DFT results

Task: estimate the PBEsol result for the (001) surface plane of cerium sulfide iodide (CeSI) in Pbca (11.1-Å-thick slab).
Answer: net spin moment 0.3 μB per atom